[r²SCAN] Ru2U3Si4 (P-62m): theoretical E_g = 0.0 eV